Nd2RhSn6 in I4mm was studied in DFT (r2SCAN) (remark: 4f moments left out), where its net magnetic moment μ equals 0.00 μ_B/atom.